Simulation summary

cubic W3Zn (Pm-3n, No. 223)
functional: HSE06
DOS within ~0.2 eV of EF: 0.241 states/eV per atom

rhombohedral NaIrS2 (R-3m, No. 166)
functional: r2SCAN
lowest ω_opt(Γ) (< 0 if imaginary): 125.4 cm-1
direction-averaged optical dielectric constant: 8.524
orientationally averaged refractive index in the long-wavelength limit: 2.920

tetragonal TiCuAl4 (I4/mmm, No. 139)
functional: WC
cell volume per atom: 18.4 Å^3/atom

orthorhombic AlZr3 (Pmm2, No. 25)
functional: MS1
calculated E_gap: 0.00 eV
experimental value: AlZr3 (Pm-3m): band gap = 0 eV (a metal, no gap)

Lu2Hf2O5Se2 (I4/mmm), on the lattice of La2Hf2O5Se2
functional: r²SCAN+D3(BJ)
remark: without LO-TO splitting
highest phonon wavenumber at q = 0 (without LO–TO splitting): 796 cm-1

Cs2Sr2BiAs (P4mm)
functional: PBEsol
remark: doubtful
direction-averaged optical dielectric constant: 6.814
average lattice thermal conductivity at 300 K: 0.545 W/(m K)
basal-plane (⊥ c) lattice thermal conductivity at T = 300 K: 0.633 W/(m K)
c-axis phonon thermal conductivity κph at T = 300 K: 0.370 W/(m K)
isotopically pure lattice thermal conductivity κ_pure at 300 K, averaged over x, y and z: 0.546 W/(m K)
orientationally averaged refractive index in the long-wavelength limit: 2.610

cubic TiRhAs (F-43m, No. 216)
functional: PBEsol
formation energy: -0.91 eV atom⁻¹

LiHfPtGa (F-43m)
functional: PET-OMAD-S (machine-learned potential)
GH: 57.04 GPa
Young's modulus (Voigt–Reuss–Hill average): 150.7 GPa
elastic modulus C11: 178.0 GPa
elastic modulus C12: 121.3 GPa
elastic modulus C44: 90.83 GPa
Voigt-Reuss-Hill Poisson ratio ν_VRH: 0.321